| crystal | symmetry | system | theory | remark | result |
|---|---|---|---|---|---|
| ScGaInAlO6 | Cm, #8 | +1.6% axial strain along [010] at fixed cross-section | RPBE | - | computed smallest direct gap 2.862 eV |
| TiFeTe4 | P2/m, #10 | - | r²SCAN+rVV10 | - | computed electronic band gap 0.00 eV |
| GaAlSb2 | R3m, #160 | (0001) in-plane biaxial strain of -3%, no out-of-plane cell relaxation | DFT (LDA) | - | ΔE vs. the undeformed cell 25.10 meV atom⁻¹; average in-plane normal stress (+ tensile, − compressive) -4.887 GPa |
| NbWS3Se | P3m1, #156 | - | GFN1-xTB (tight binding) | doubtful: it relaxed to a cell whose proportions differ from the given one's by over 8% | cell volume per atom 17.0 Å³ per atom |